First-principles data

formula & space group & case & theory & remark & result \\
\hline
SrAuZnSi2 & I-4m2 & (100) surface, 8.5 Å film & GGA-PBEsol & - & electronic density of states near the Fermi level (within about 0.2 eV) 0.358 states/eV per atom \\
rhombohedral Sr$_{2}$Ca$_{2}$Zn$_{3}$ & R$\bar{3}$m & neutral missing zinc atom (v$_{Zn}$) (11-fold site), 28-atom host supercell, chemical potentials taken from the elemental phases & vdW-DF-C09 & doubtful: it includes the strain energy of another functional's geometry & formation energy E$_{f}$ 0.79 eV \\
scandium aluminate perovskite & Pnma & (100) slab, 7.8 Å thick & SevenNet-0 (machine-learned potential) & - & surface formation energy 1.43 J m⁻² \\
CoCu2 & I4/mmm & - & GGA-PBEsol & - & bulk elastic modulus 185 GPa \\
tetragonal MgY$_{3}$Ir$_{2}$ & P4/mmm & (101) slab, 9.9 Å thick & LDA & - & electronic density of states near the Fermi level (within about 0.2 eV) 0.753 states/eV per atom \\
tetragonal Y$_{2}$Pd$_{2}$Al & P4/mbm & neutral missing palladium atom (v$_{Pd}$), periodic cell with 30 atoms & GGA-PBEsol & - & electronic density of states near the Fermi level (within about 0.4 eV) 0.670 states/eV per atom \\
rhombohedral CdAt$_{2}$ & R$\bar{3}$m & ultrathin sheet, thickness of 3 layers & MGGAC & - & E$_{vac}$ − E$_{CBM}$ 3.75 eV \\
cubic K$_{3}$TeH & Pm$\bar{3}$m & bismuth replacing tellurium (Bi$_{Te}$), 1 of 8 replaced & GGA-PBEsol & - & substitutional energy 2.56 eV \\